Al6NbTi in Cmme, 8 GPa | r2SCAN-L (remark: doubtful) | refractive index n (λ = 589 nm): 4.424
Bi2Sb4O8BrCl in I4/mmm | AM05 | average electron effective mass: 0.29 m_0